First-principles data

Ru (P6₃/mmc, No. 194), ordered alloy formed by replacing 1 out of every 16 Ru atoms with W, neutral Ru₁₅W supercell, space group P6̄m2, uniaxial tension along [0001], all other stress components relaxed by r²SCAN → strain energy at 1% tensile strain 2.4 meV/atom, strain energy at 2.5% tensile strain 14.8 meV/atom, strain energy at 5% tensile strain 56.5 meV/atom, strain energy at 7.5% tensile strain 120.7 meV/atom, strain energy at 10% tensile strain 202.8 meV/atom, strain energy at 11.2% tensile strain 248.9 meV/atom